- Sr-Pd-In compound SrPd4In6 (space group I-42m): PBEsol (remark: without LO-TO splitting) top optical phonon 211 cm⁻¹
- MgAgCu2 (space group I4/mmm), (100) surface, 5.8 Å film: r2SCAN+SOC computed band gap 0.00 eV
- FeCo4Ni4 (space group I4/mmm): HSE06 density of states within about 0.2 eV of the Fermi level 0.245 states/eV per atom, spin polarisation near the Fermi level -19.72 %, largest spin moment on one atom 3.333 μB
- Fe-Ga-Al compound Fe7GaAl4 (space group P-3m1): PBEsol (remark: without LO-TO splitting) top optical phonon 389 cm⁻¹
- Y4Sc3 (space group I4/mmm): optPBE-vdW computed band gap 0.00 eV
- Rh-Pt-Zn compound RhPt2Zn (space group I4/mmm), (100) facet, 5.8 Å thick layer: WC density of states within about 0.2 eV of the Fermi level 0.982 states/eV per atom, largest spin moment on one atom 0.002 μB
- ordered Sr0.5Ca0.5CuAs (space group P-3m1): PBEsol elastic constant C33 84.91 GPa, elastic constant C44 39.74 GPa, Poisson's ratio (Hill average) 0.221, longitudinal speed of sound in a polycrystal 4.870 km/s, transverse speed of sound in a polycrystal 2.915 km/s, elastic Debye temperature 351.3 K
- TiPdP (space group Pnma), (001) surface, 7.3 Å film: HSE12s work function 3.69 eV
- ordered MgS0.5Te0.5 (space group R3m), neutral magnesium monovacancy (VMg) (next to 1 S and 3 Te), vs. pure elements, 64 atoms/cell: MACE-MPA-0 (machine-learned potential) defect formation energy 2.70 eV
- TiHfCN(110) surface (space group P4/mmm), 11.0 Å thick layer: PET-OMat-S (machine-learned potential) surface energy 1.31 J/m²
- ScInGa2Al3N7 (space group Cm): r2SCAN mean electron mass 0.29 electron masses
- Co-Pt-Cu compound Co3Pt4Cu (space group P4/mmm), (110) facet, 7.6 Å thick layer: PBEsol surface energy 2.47 J/m²
- Ir-Pt compound Ir3Pt (space group I4/mmm), (100) facet, 7.7 Å thick layer: MS0 work function 5.76 eV
- Fe-Rh-Co compound Fe3RhCo2 (space group P4/mmm), (110) facet, 4.0 Å thick layer: r2SCAN (remark: doubtful: it includes the strain energy of another functional's geometry) surface energy 2.37 J/m²
- Fe-Pd compound Fe15Pd (space group Pm-3m), neutral iron monovacancy (VFe) (site 2 of 4), iron-rich, 32 atoms/cell: r2SCAN defect formation energy 1.82 eV
- BaMg2FeH8 (space group P-3m1), neutral O interstitial, 36-atom cell: HSE12 computed widest gap near the Fermi level 4.382 eV, computed gap between filled and empty levels 4.382 eV
- Ca-La-Y compound Ca2LaY (space group P4mm), (110) facet, 7.9 Å thick layer: HSE06 work function 2.80 eV
- Hf-Ir-Au compound Hf3Ir2Au3 (space group P-62m), substitutional cadmium on the gold site (CdAu), site fraction 1/9: PBEsol (remark: doubtful) density of states within about 0.4 eV of the Fermi level 0.493 states/eV per atom
- Sc-Cu-Sn compound Sc2Cu2Sn (space group Cmmm), (110) facet, 15.8 Å thick layer: LDA (remark: doubtful: it includes the strain energy of another functional's geometry) surface energy 1.63 J/m²
- ScAg2InO4 (space group P-3m1), (10-10) surface, 8.4 Å film: HSE06 surface energy 0.72 J/m²
- barium chromate (BaCrO4) (space group I4_1/amd), (100) facet, 11.7 Å thick layer: r2SCAN ionization potential 7.16 eV
- La2Fe2P2N (space group C2/m): rMS-RPBEl (remark: doubtful: it includes the strain energy of another functional's geometry) energy of formation -0.94 eV per atom
- Hf-Zr-Sn compound HfZrSn (space group P4/nmm), (100) facet, 8.2 Å thick layer: PET-MAD-S 1.6 (machine-learned potential) surface energy 1.87 J/m²
- ordered ScCu2Ga1.5Al0.5 (space group P-4m2), substitutional germanium on the aluminum site (GeAl), site fraction 1/4: HISS density of states within about 0.4 eV of the Fermi level 0.363 states/eV per atom